barium diselenide (space group No. 8) by r2SCAN+SOC => SOC-induced valence-band spin splitting 0.00 meV, valence-band spin-splitting coefficient α 0.13 eV Å, CB spin splitting 0.00 meV, linear spin-splitting coefficient of the conduction band 0.06 eV Å
vanadium chromium carbide VCrC$_2$ (space group No. 166) by r2SCAN meta-GGA => L* (CIELAB colour) 81, a* value -4, b* (CIELAB color) 5, colour coordinate C* (CIELAB) 7
potassium aluminum arsenide K$_3$Al$_2$As$_3$ (space group No. 11) by r2SCAN+rVV10 => mean Bader basin volume V$_{Bader}$ of K 23.0 Å3, mean Bader basin volume V$_{Bader}$ of Al 7.5 Å3, mean Bader basin volume V$_{Bader}$ of As 44.5 Å3
vanadium(III) oxyfluoride (space group No. 40) by r2SCAN+U => V–O nearest-neighbor distance 1.87 angstrom, V–F nearest-neighbor distance 2.06 angstrom
thallium nickel oxide Tl$_2$Ni$_2$O$_5$ (space group No. 123) by r2SCAN+U => volume-normalised absorption cross-section of a small spherical particle in water over 400–700 nm 18 μm²/μm³, volume-normalised absorption cross-section of a small spherical particle in water over 700–1350 nm 14 μm²/μm³
NiPbSi$_2$O$_6$ (space group No. 15) by r2SCAN+U => abs(m$_{spin}$) on Ni (SOC) 1.73 μ_B
MnTlP$_3$O$_9$ (space group No. 62) by r2SCAN+U shifted to the HSE06 gap => index of refraction along a at a wavelength of 589 nm 1.67, refractive index along the b axis at 589 nm 1.64, refractive index n$_c$ at 589 nm 1.66
francium lithium zinc selenide FrLiZnSe$_2$ (space group No. 119) by r2SCAN+rVV10 => energy separation between the two highest valence bands 0.00 eV
C$_{16}$H$_{24}$CdN$_8$O$_8$ (space group No. 2) by r2SCAN+rVV10 => average net Bader charge per Cd atom 1.34 e, average net Bader charge per C atom 0.70 e, average net Bader charge per O atom -1.27 e, average net Bader charge per N atom -1.32 e, average net Bader charge per H atom 0.34 e
potassium osmium oxide KOs$_2$O$_6$ (space group No. 2) by r2SCAN meta-GGA => V$_{zz}$ at the K nucleus -1.36 ×10²¹ V/m², EFG asymmetry (K) 0.71, size of the K NMR quadrupolar coupling C$_Q$ 1.98 MHz, K NQR frequency ν$_{NQR}$ (highest line) 1.07 MHz
Nb$_2$BS MAX phase by r2SCAN meta-GGA => mean imaginary part of the interband dielectric function from 800 to 2500 nm 33
Ho7FeI12 (space group R-3) by r2SCAN+rVV10 => spin splitting between the valence band edges 0.12 eV, opposite-spin CBM relative to the overall CBM 0.05 eV
zirconium cobalt ruthenium boride ZrCo$_2$RuB (space group No. 123) by r2SCAN meta-GGA => V$_{zz}$ at the B nucleus 0.02 ×10²¹ V/m²
intermetallic La$_5$Pt$_5$Au$_2$ (space group No. 12) by r2SCAN meta-GGA => volume per atom 24.6 Å^3/atom
thallium uranium plutonium bromide Tl$_2$UPuBr$_8$ (space group No. 10) by r2SCAN+U => magnetic moment on the uranium atom 2.73 μ_B, magnetic moment on the plutonium atom 4.82 μ_B
CdH$_2$P$_2$O$_7$ (space group No. 15) by r2SCAN meta-GGA => Pugh's ductility index (B/G) 2.07, longitudinal wave velocity 5.20 km/s, transverse sound velocity 2.82 km/s, average speed of sound 3.14 km/s, θ$_{Debye}$ 416 K, κ$_{ph}$,min 1.2 W/(m·K)